Simulation summary

According to r2SCAN+rVV10, a surface Cu atom (bonded to 8 Cu, and to C and W of the adsorbate; 0.1 Å above the adsorbate-free surface's top heavy atom; one of 4 alike) beside reacted W(CO)6 (split into C5O5W (on Cu) and CO (on Cu)) on bare Cu(100) slab (coverage 0.99 per nm²) (remark: other products may be lower) has a min. Cu-Cu bond distance of 2.50 Å, a max. Cu-Cu bond distance of 2.56 Å, a distance from surface Cu to the bonded C atom of the adsorbate of 2.27 Å and a distance from surface Cu to the bonded W atom of the adsorbate of 2.72 Å.